Simulation summary

The (100) surface of Hf4AlP (I422) (9.8 Å film) was studied in MS1, where its average DOS within approximately ±0.2 eV of the Fermi level equals 0.622 states/eV per atom.
Within DFT (PBEsol), Pt$_{2}$PdNi$_{3}$ (P3m1) is found to have an average DOS within approximately ±0.2 eV of the Fermi level of 1.578 states/eV per atom, a spin polarization near the Fermi level of -64.60 %, a Hill shear modulus of 95.01 GPa, an aggregate Young's modulus Y (VRH) of 251.5 GPa, a C$_{11}$ of 399.5 GPa and a C$_{12}$ of 179.0 GPa.
Within r2SCAN meta-GGA, a (110)-oriented surface of Nb$_{2}$VMo (Fm$\bar{3}$m) (film thickness 8.9 Å) is found to have an average DOS within approximately ±0.2 eV of the Fermi level of 1.126 states/eV per atom.
ordered InAs$_{0.2}$Sb$_{0.8}$ (R$\bar{3}$m) was studied in HSE12s, where its average DOS within approximately ±0.2 eV of the Fermi level equals 0.532 states/eV per atom.